the reaction 6 Al(CH3CH(CH2)CH3)3(g) + Ru(CO)4(g) → RuAl6(s) + 9 CH3CH(CH3)CH3(g) + 9 CH3C(CH2)CH3(g) + 4 CO(g)
functional: CCSD(T) with measured sublimation enthalpies and rev-vdW-DF2's formation energy of the solid
ΔrH(298 K): -1.53 eV

α-quartz SiO2(0001) with 9.7 geminal silanols per nm², ordered monolayer of the aminosilane C14H16F17NSi (O-H* + R-SiMe2(NMe2) → O-SiMe2R* + HNMe2, R = 1H,1H,2H,2H-perfluorodecyl), 3.25 molecules per nm², 2 per cell
functional: rev-vdW-DF2
number of gauche torsions along the tails, Ng: 0 per cell
mean count of surface attachment bonds: 1 per molecule
mean molecule–substrate silicon–oxygen bond distance: 1.69 Å

uncovered Ag(111) surface, etch step Cl2(g) → 2 Cl (each on 3 Ag) (Cl2 breaking its Cl-Cl bond), 1.15 nm² cell
functional: r²SCAN+rVV10
remark: not checked against measurements
ΔE from the separated reactants to the product: -3.99 eV

(100) slab in vacuum with 8 cation layers cleaved from bulk rock-salt ZnO (space group Fm-3m), bare
functional: r²SCAN+rVV10
remark: not checked against measurements
⟨dM–O⟩ for surface μ_5-O: 2.13 Å
average q_Bader of surface O bound to 5 cations: -1.29 e

In(NMe2)3 adsorbed on bare Cu(111), coverage 0.67 per nm², intact
functional: r²SCAN+rVV10
adsorbate net charge from Bader analysis: -0.12 e
adsorbate-induced work-function shift, Δφ: -1.16 eV

B/P co-doped amorphous silica (3 B and 2 P per 14 Si, Si28B6P4O75 supercell), reaction Si-O + H2 → Si-H + H-O of one molecule with one Si-O bond, at one 1.62 Å bond picked as typical, with the attacked Si bonded to 4 O, and the leaving O to 2 Si at an angle of 136° to the bond
functional: PBE0-D3(BJ) on r²SCAN+rVV10 geometries
remark: the glass is a bond-switching model
computed gamma-point energy gap of the simulation cell before exposure to the molecule: 7.73 eV
computed cell bandgap at the Γ point with the molecule adjacent, prior to reaction: 7.77 eV
computed transition-state band gap at Γ: 7.64 eV
computed Eg (supercell, Γ, product state): 7.88 eV

CH3C(CH)CH2 + O → CH3C(CH)CH + OH reaction with all species adsorbed on Mo(110)
functional: RPBE//rev-vdW-DF2
reaction barrier referenced to the separately adsorbed reactants: 1.33 eV

MoSi2 (I4/mmm), slip along [100] on the (011) plane, between atomic planes 0.97 Å apart, under 2% tensile biaxial strain in the plane
functional: LDA on r²SCAN geometries
remark: not checked against measurements
unstable stacking fault energy γ_usf with relaxation only normal to the slip plane: 1901 mJ/m²

the aqueous conversion of [MoO2(C2H2O3)(OH)(H2O)]⁻ (distorted octahedral, singlet, ligand bound by 1 alcohol O and 1 carboxyl O) to [MoO3(C2H3O3)(H2O)]⁻ (octahedral, singlet, ligand bound by 1 alcohol OH and 1 carboxyl O, protonated at coordinated alcohol O), balanced by liquid water; ligand, in any protonation state: glycolate
functional: r²SCAN-D4/SMD//B3LYP-D4 with no outer waters
remark: not checked against measurements
Gibbs energy change under standard-state conditions at 25 °C: 26.9 kJ/mol

GeO2/Ge(001) (model 2), Ge atom (bonded to 1 O at 1.78 Å and 3 Ge at 2.43 to 2.44 Å; 2.4 Å from the defect's centre; 0.8 Å into the Ge from the interface) at a Ge dangling bond (backed by two O and one Ge) (charge +1; 0.2 Å into the amorphous GeO2 from the interface) in a stack
functional: HSE06
remark: one small model of the interface
q_Ge (IAO, ground state): 0.49 e

P42/nmc tetragonal HfO2 containing 6.25% cerium on the metal sites, clamped to the polar phase's (001) plane at -2% biaxial strain, in its own lowest orientation, one quasi-random Hf30Ce2O64 cell
functional: r2SCAN
remark: the same calculation in r2SCAN+rVV10 missed its lab check; functionals disagree widely
mean static dielectric constant at fixed strain: 108.6
static relative permittivity perpendicular to the film (constant strain, fourfold axis normal to the film): 18.1
lowest principal static dielectric constant at constant strain: 18.1
ε2^S (static, ε1^S ≤ ε2^S ≤ ε3^S, principal values): 109.7
largest principal static relative permittivity ε^S: 198.0

isolated slab with 6 metal-atom layers built from bulk ferroelectric Pca21 HfO2 in the (001) orientation, polar axis c, with 1 × (F⁻ added on the positive face and O replaced by F on the negative face) per 26 Å² cell
functional: one-shot HSE06 on r²SCAN+rVV10 orbitals and geometries
remark: this method missed its lab check; the k-mesh can miss a band edge
ionization energy from the bulk VBM at the positive polar surface: 7.54 eV
bulk-based ionization potential (IP) of the negative polar face: 8.51 eV